According to r²SCAN+rVV10, an O vacancy near the interface of amorphous Al₂O₃ on monolayer WSe₂ (2.1 Å into the amorphous Al2O3 from interface 1, at a site bonded to 3 Al) (remark: one site in one model; not converged with the cell's size; a lower structure may be missing; the same calculation in HSE06 missed its lab check) has a transition level above valence band of monolayer WSe2 (+2/0) of 1.40 eV.